{"compound": "4-atom Mn cluster on the bare RuO2(110) surface", "system": "lowest-energy flat-lying configuration", "method": "DFT-PBEsol", "remark": "the slab's magnetism may be an artefact", "d_min(Mn-Mn) in the cluster [Å]": 2.96, "min. distance to a surface oxygen atom [Å]": 1.89, "total Bader charge of the cluster [e]": 4.03, "Σm_Hirshfeld over the cluster atoms (spin only) [Bohr magnetons]": 0.0, "cluster adhesion energy referenced to the unrelaxed gas-phase cluster in its supported shape (positive means bound) [eV]": 13.30}
{"compound": "formation of SiH2Cl* and H* from SiH3Cl* on the Co/Si-terminated CoSi(100) slab with PF3 preadsorbed at a surface density of 4.3 nm⁻²", "system": "in-plane cell area 1.17 nm²", "method": "r²SCAN+rVV10//rev-vdW-DF2", "remark": "not checked against measurements; it may split as it lands; the slab's lower magnetic state isn't used", "reaction energy for separately adsorbed reactants and products [eV]": -0.03}
{"compound": "gas-phase OsO4 + BCl3 → OsO3(BCl2O)Cl addition intermediate", "system": "on the singlet surface, new bonds made with the old ones still present", "method": "ωB97X-D3(BJ)", "r_B–Cl (bond cleaved in the reaction) [Å]": 1.91, "MBO of the B–Cl bond that breaks in the reaction": 0.91, "d(Os–Cl) for the bond formed by the reaction [Å]": 2.72, "Os-Cl MBO (bond formed on reaction)": 0.34, "d(B–O) for the bond formed by the reaction [Å]": 1.55, "B-O MBO (bond formed on reaction)": 0.74}
{"compound": "Si3N4 on polar Al0.25Ga0.75N surfaces", "system": "N atom (bonded to 2 Al at 1.83 to 2.02 Å and 2 Ga at 1.90 Å; 4.6 Å from the defect's centre; 1.3 Å into the Al0.25Ga0.75N from the interface at the N face (000-1) of Al0.25Ga0.75N) at an N vacancy (charge 0; spin moment 1 μB; 5.8 Å into the Al0.25Ga0.75N from the interface at the N face (000-1) of Al0.25Ga0.75N) in a stack", "method": "r²SCAN ΔSCF on HSE06 geometries", "remark": "atoms' shifts narrowly missed their lab check; one small model of the interface; the mean of any spin-split line", "EB(N 1s, with defect) − EB(N 1s, same atom without defect) [eV]": 0.86}
{"compound": "free-standing (-111) slab of monoclinic (P21/c) Hf0.5Zr0.5O2 with 6 cation layers", "system": "plane-by-plane Hf–Zr alternation, no passivation, Ca_Hf ×1 and V_O ×1 per 44 Å², dopants in the outermost cation plane", "method": "r²SCAN+rVV10", "remark": "not checked against measurements", "layer-resolved mean bond-vector change on doping, cation layer 1 from the dopant side [Å]": 0.42, "layer-resolved mean bond-vector change on doping, cation layer 2 from the dopant side [Å]": 0.08, "layer-resolved mean bond-vector change on doping, cation layer 3 from the dopant side [Å]": 0.02, "layer-resolved mean bond-vector change on doping, cation layer 4 from the dopant side [Å]": 0.01, "layer-resolved mean bond-vector change on doping, cation layer 5 from the dopant side [Å]": 0.01, "layer-resolved mean bond-vector change on doping, cation layer 6 from the dopant side [Å]": 0.00}
{"compound": "hydroxyl-covered β-Ga2O3(010) slab with 5.8 terminal and 5.8 bridging OH per nm² of surface", "system": "Cl atom (in Cl3Zr; bonded to Zr; accepting an H bond from O) of the adsorbed product of the step O-H* + ZrCl4 → O-ZrCl3* + HCl, coverage = 0.73/nm2", "method": "HSE06 ΔSCF on r²SCAN+rVV10 geometries", "remark": "its lab check passed, but had no case like this; the product may have lower forms", "Cl 2p3/2 binding energy (referenced to the vacuum level of the adsorbate-free surface, calibrated to one measured line) [eV]": 203.92}
{"compound": "surface step AlH(CH3)2Cl* + NiCl* → Al(CH3)2Cl* + NiHCl* on the aluminum-terminated (10-11) face of Ni2Al3", "method": "r²SCAN+rVV10//rev-vdW-DF2", "remark": "this method puts whole depositions too far uphill", "reaction energy for separately adsorbed reactants and products [eV]": -0.09}
{"compound": "cubic Y2O3", "space_group": "Ia-3", "system": "Al_Y–H_i pair, charge +2, spin 1/2, on the Y site with 6 O at a mean 2.28 Å, about C1 symmetry, nucleus: Y with 6 O at 2.19 to 2.41 Å, 2.32 Å from the atom with the most spin", "method": "PBEsol on HSE06 geometries", "remark": "the isotropic part lacks core polarization", "isotropic HFCC of ⁸⁹Y [MHz]": 4.07, "A_dip(⁸⁹Y) (A∥ = A_iso + 2A_dip) [MHz]": 0.14}